{"formula": "alpha-Ga₄GeO₈", "xc": "PBEsol", "mh* (harmonic average over directions) [m0]": 3.068}
{"formula": "KBiZr₂O₆ (potassium bismuth zirconium oxide)", "sg": "Pmm2, no. 25", "xc": "LDA", "remark": "doubtful", "mh* (harmonic average over directions) [m0]": 1.725}
{"formula": "anatase titanium(IV) oxide", "xc": "mBJ", "mh* (harmonic average over directions) [m0]": 1.886, "lab value": "hole mass 0.8 m_e (anatase, 298 K)"}
{"formula": "ordered Hf₀.₅Zr₀.₅S₂", "sg": "P3̄m1, no. 164", "case": "-2.4% strain along [11̄00], no Poisson relaxation", "xc": "PBE+D3(BJ)", "mh* (harmonic average over directions) [m0]": 0.589, "strain energy Es [meV per atom]": 5.926, "uniaxial stress (+ tensile, − compressive) [GPa]": -3.593}
{"formula": "Al₃As₂Sb", "sg": "I4̄m2, no. 119", "case": "-0.75% strain applied along the [001] axis", "xc": "PBE", "mh* (harmonic average over directions) [m0]": 0.200, "strain energy Es [meV per atom]": 0.303, "uniaxial stress (+ tensile, − compressive) [GPa]": -0.470}
{"formula": "8H-carborundum", "sg": "P6₃mc, no. 186", "case": "-1.5% strain applied along the [0001] axis", "xc": "PBEsol", "mh* (harmonic average over directions) [m0]": 0.512, "strain energy Es [meV per atom]": 4.289, "uniaxial stress (+ tensile, − compressive) [GPa]": -8.176, "lab value": "unstrained SiC (6H, P63mc): hole mass 1 m_e"}
{"formula": "cubic perovskite rubidium tribromoplumbate", "xc": "r2SCAN", "mh* (harmonic average over directions) [m0]": 0.170, "G_VRH [GPa]": 8.81, "Young's modulus (Voigt–Reuss–Hill average) [GPa]": 23.30, "second-order elastic constant C11 [GPa]": 52.56, "second-order elastic constant C12 [GPa]": 6.53}
{"formula": "SnGe₂O₆", "sg": "C2, no. 5", "case": "biaxially strained by +2% in the (010) plane", "xc": "LDA", "remark": "doubtful: it relaxed to a cell whose proportions differ from the given one's by over 8%", "mh* (harmonic average over directions) [m0]": 3.572, "strain energy Es [meV per atom]": 2.643, "mean in-plane stress (negative in compression) [GPa]": 1.578}
{"formula": "ScFeTa₂O₈ (scandium iron tantalum oxide)", "sg": "Imm2, no. 44", "case": "using the ScAlTa₂O₈ cell parameters", "xc": "PBE", "remark": "doubtful", "mh* (harmonic average over directions) [m0]": 0.993}
{"formula": "Sc₂PbHfO₆ (scandium lead hafnium oxide)", "sg": "R3̄, no. 148", "case": "under an applied pressure of 3 GPa", "xc": "PBE", "mh* (harmonic average over directions) [m0]": 2.611}
{"formula": "Al3AsSb2", "sg": "Imm2", "xc": "revPBE", "mh* (harmonic average over directions) [m0]": 0.186, "G_VRH [GPa]": 32.52, "Young's modulus (Voigt–Reuss–Hill average) [GPa]": 80.88, "νH": 0.243, "Vickers hardness predicted by an empirical model [GPa]": 4.911}
{"formula": "Hf3SnO8", "sg": "Amm2", "case": "on the lattice of Hf3TiO8", "xc": "PBEsol", "remark": "doubtful", "mh* (harmonic average over directions) [m0]": 1.323}